{"compound": "BeZnS₂", "space_group": "Pmn2₁", "method": "DFT (r2SCAN)", "effective mass of electrons [m_0]": 0.40}
{"compound": "Hg₂Cd₄SeTe₅", "space_group": "P3m1", "method": "DFT (r2SCAN)", "effective mass of electrons [m_0]": 0.04}